HSE06 predicts that a neutral Sn vacancy (site 1 of 5) in Sn5Ge4Si (Cm) (30-atom cell) has an electronic density of states near the Fermi level (within about 0.4 eV) of 0.190 states/eV per atom.

HSE06 gives KUF6 (11-20) (R-3, No. 148) (d_slab = 11.5 Å) a conduction band minimum below the vacuum level of 4.95 eV.

r2SCAN gives PbCdSn2Se4 (P-1, No. 2) a calculated maximum gap around the Fermi energy of 0.624 eV and a calculated electronic gap between occupied and empty levels of 0.624 eV.

HSE06 predicts that a neutral titanium-on-molybdenum antisite (Ti_Mo) (next to 7 Nb and 1 Ti) in TiNb5Mo6 (Immm, No. 71) (24-atom host supercell) has an electronic density of states near the Fermi level (within about 0.4 eV) of 0.765 states/eV per atom.

HSE06 gives tin-site palladium (Pd_Sn) in LiNbO3-type zinc metastannate (R3c, No. 161) (1 out of 8) a ΔE_sub of 4.53 eV.

HSE06 gives the (100) surface of Ta4Pt (I4/m) (10.6 Å film) a calculated band-gap energy of 0.00 eV.

PBEsol gives HfRuPtSi2 (100) (I-4m2, No. 119) (d_slab = 5.9 Å) a specific surface energy of 2.33 J/m2.

PBEsol predicts that a neutral Ag vacancy in AgCu4In (F-43m) (24-atom cell) has an electronic density of states near the Fermi level (within about 0.4 eV) of 0.358 states/eV per atom.

HSEsol predicts that W2IrRh (100) (I4/mmm, No. 139) (d_slab = 7.7 Å) has a calculated band-gap energy of 0.00 eV.

LDA predicts that Al4B3P3As4 (R3m, No. 160) has a calculated maximum gap around the Fermi energy of 0.497 eV and a calculated electronic gap between occupied and empty levels of 0.497 eV.

MACE-MPA-0 (machine-learned potential) gives NaRuO3 (C2/m, No. 12) (remark: doubtful: it relaxed to a cell whose proportions differ from the given one's by over 8%) a formation energy from the elements of -1.31 eV atom⁻¹.

HSE06 gives a neutral Ga vacancy in GaAlPSb (P2/m) (32-atom cell, from the pure elements) (remark: doubtful: it includes the strain energy of another functional's geometry) an E_f of 1.28 eV.

MACE-MPA-0 (machine-learned potential) gives the neutral silver vacancy (V_Ag) (site 2 of 2) in Mg5LaAg4 (P4/mmm, No. 123) (40 atoms per supercell, pure elements as reference) an E_f of 0.80 eV.

HSE06 gives Li2CeN2 (10-11) (P-3m1, No. 164) (d_slab = 10.7 Å) a specific surface energy of 0.73 J/m2.

In experiments on SrHfO3 (cubic perovskite, Pm-3m), the band gap is 6.1 eV. DD-RSH-CAM predicts that SrHfO3 (strontium hafnate) (R-3, No. 148) has a calculated maximum gap around the Fermi energy of 7.661 eV and a calculated electronic gap between occupied and empty levels of 7.661 eV.

HSE06 gives a neutral hydrogen interstitial defect (H_i) in Li2CaHfF8 (I-4, No. 82) (24-atom host supercell) (remark: doubtful) a maximum site-projected spin moment of 0.729 Bohr magnetons.

r²SCAN+SOC predicts that the (100) surface of NbRuAu (Cmcm) (9.2 Å film) (remark: doubtful: it includes the strain energy of another functional's geometry) has a specific surface energy of 2.18 J/m2.

PET-OMat-S (machine-learned potential) predicts that Ta4Pt4AlIn3 (P-43m, No. 215) has an atomic volume of 20.0 Å³ per atom.

PBEsol gives the neutral antimony vacancy (V_Sb) (site 6 of 7) in InAl6Sb7 (R3m, No. 160) (42-atom host supercell) (remark: doubtful) a total magnetic moment per cell of 0.331 Bohr magnetons and a maximum site-projected spin moment of 0.042 Bohr magnetons.

MACE-MPA-0 (machine-learned potential) predicts that Ir2Rh2Zn2AlIn (P-42m) has an atomic volume of 14.6 Å³ per atom.

r2SCAN predicts that magnesium-site silver (Ag_Mg) in ordered Mg0.5Hg0.5Se (I-42d, No. 122) (1 out of 10) has a cell parameter a of 6.048 Å, a c-axis lattice parameter of 12.18 Å, an average nearest-neighbor distance at the 4-coordinate dopant site of 2.609 Å and a per-atom volume change ΔV/V_0 of 0.099 %.

HSE12s predicts that CrCuAl (100) (P4/nmm, No. 129) (d_slab = 8.8 Å) has a calculated band-gap energy of 0.00 eV.

r2SCAN predicts that Mg2Ni3Si Laves phase has an electronic density of states near the Fermi level (within about 0.4 eV) of 0.415 states/eV per atom.

optB88-vdW gives a neutral selenium-on-sulfur antisite (Se_S) (next to 1 Mo and 2 Ta) in TaMoS2Se2 (Pmc21, No. 26) (24-atom host supercell) an electronic density of states near the Fermi level (within about 0.4 eV) of 0.487 states/eV per atom.

HSE06 predicts that NbPt3Al2 (101) (P4/mmm, No. 123) (d_slab = 10.9 Å) has a work function of 4.50 eV.

r2SCAN predicts that Cd2SeTe (P4/nmm) has an atomic volume of 25.7 Å³ per atom.

r²SCAN+rVV10 predicts that a neutral H interstitial in LuCo3B2 (P6/mmm) (36-atom cell) has an electronic density of states near the Fermi level (within about 0.4 eV) of 0.508 states/eV per atom.

PBEsol predicts that ScPd4Au5 (P-1, No. 2) has a formation energy from the elements of -0.40 eV atom⁻¹.

SOGGA predicts that a neutral Sn interstitial in Sn2Ge13Si (Cm) (32-atom cell) (remark: doubtful: a label or description may not fit the structure that was computed) has an electronic density of states near the Fermi level (within about 0.4 eV) of 0.141 states/eV per atom.

r2SCAN predicts that NaCoF3 (100) (Pnma, No. 62) (d_slab = 5.6 Å) (remark: not the ground state) has an IP of 5.13 eV.

HSE06 gives KNa2GaH6 (Fm-3m, No. 225) (remark: doubtful: the cell and its end members may not have kept one structure) a formation energy referenced to the Fm-3m phases of K3GaH6 and Na3GaH6 of 113.7 meV per atom.

r2SCAN gives PdNiCuIn2 (P3m1, No. 156) an electronic density of states near the Fermi level (within about 0.4 eV) of 0.493 states/eV per atom.